Calculated properties

crystal, space group, case, theory, remark, result, experimental value
brookite TiO₂, -, -, DFT-PBEsol, -, electron effective mass m* 1.40 m₀, "TiO2 (anatase, I41/amd): electron mass 1 m_e (single crystal)"
Au12Zn3Cu, Im-3m, +2.4% biaxial strain in the (001) plane, DFT-PBEsol, -, computed energy band gap 0.00 eV, -
H₈As₂ClF, F4̄3m, -, DFT-PBEsol, without LO-TO splitting, highest-frequency Γ mode without LO–TO splitting 2087 cm⁻¹, -
Hg₂Sn₂AsSb₃, C2, -, vdW-DF2, -, ΔHf 0.12 eV/atom, -
Ca₃YPt₄, I4/mmm, +0.75% axial strain in the [001] direction, r²SCAN+D3(BJ), -, average DOS within approximately ±0.2 eV of the Fermi level 0.299 states/eV per atom; strain-induced change in total energy 0.328 meV per atom; uniaxial stress σ (positive in tension) 0.715 GPa, -
Sr₃Ta₂O₈, R3̄m, +1% axial strain in the [11̄00] direction, DFT-PBEsol, -, computed energy band gap 4.09 eV, -
HfPo, P6₃/mmc, -, PBEsol+SOC, doubtful: it includes the strain energy of another functional's geometry, ΔHf 0.07 eV/atom, -
NbMo₂Se₄Te₂, P6̄m2, "uniaxially strained by +1.6% along [112̄0], zero transverse strain", r²SCAN+D3(BJ), -, net magnetization 0.09 Bohr magnetons per atom, -
Mn₂CoNi₃, Cmmm, -, optB88-vdW, -, average DOS within approximately ±0.2 eV of the Fermi level 1.190 states/eV per atom; spin polarization near the Fermi level 37.32 %; largest local magnetic moment (spin contribution) 2.765 μ_B, -
CoInAlSe₄, I4̄, -, SevenNet-0 (machine-learned potential), -, elastic stiffness constant C44 19.33 GPa; Poisson's ratio (Hill) 0.265; polycrystalline longitudinal elastic wave velocity vl 3.182 km s⁻¹; vt (polycrystal) 1.800 km s⁻¹; elastic-constant Debye temperature TD 201.2 K, -
InGa₆As₅Bi₂, Imm2, -, HLE17, -, average DOS within approximately ±0.4 eV of the Fermi level 0.070 states/eV per atom, -
CuAg₂VS₃Se, Cm, -, vdW-DF3-opt2, -, computed energy band gap 0.69 eV, -
Zr3NbMg2C2, P-3m1, P3m1 order with 0% unlike pairs, MACE-MPA-0 (machine-learned potential), -, incompressibility 74 GPa, -
ScAgO₂, P3m1, -, DFT-PBEsol, -, ΔHf -2.24 eV/atom, -
MgCdRh₈Zn₄Ge₂, I4/mmm, -, HISS, -, average DOS within approximately ±0.4 eV of the Fermi level 0.234 states/eV per atom, -
YTeF, P6₃/mmc, +1.2% axial strain in the [112̄0] direction, DFT-r2SCAN, -, strain-induced change in total energy 0.781 meV per atom; uniaxial stress σ (positive in tension) 0.922 GPa, -
Ba₄Mg₄AsP₃O₂, Amm2, "(010) biaxial strain, ε = -1.5%", SevenNet-0+D3(BJ) (machine-learned potential), -, volume 22.1 A^3/atom, -
Ir₃Pt₄, Imm2, -, SevenNet-0 (machine-learned potential), -, frequency of the lowest Γ-point optical mode (negative values denote imaginary frequencies) 36.51 cm⁻¹, -
Ag3PS4, Pmn21, +2.25% shear strain between [001] and [010], DFT-r2SCAN, -, electron effective mass m* 0.25 m₀, -
TiPt₂Al₅, P2/m, -, DFT-r2SCAN, -, ΔHf -0.58 eV/atom, -
Ba₂MgN₆Ge₆O₆, R3̄, -, DFT-HSE06, -, computed Eg^dir 3.987 eV, -
SrNiBr₆, R3̄, -, PET-OMat-S (machine-learned potential), -, ΔHf -0.98 eV/atom, -
Sc₅RhAu₄, P4/mmm, -, PET-OMat-S (machine-learned potential), -, frequency of the lowest Γ-point optical mode (negative values denote imaginary frequencies) 37.78 cm⁻¹, -
Cu₂HPSe₄, P1, -, DD-RSH-CAM, -, computed Eg^dir 1.323 eV, -